Simulation summary

formula  space group  case  functional  remark  surface energy γ [J m-2]
cubic Mg2Pb (magnesium plumbide)  Fm-3m  (110) face, 19.6 Å thin film  DFT-PBEsol  doubtful: it includes the strain energy of another functional's geometry  0.6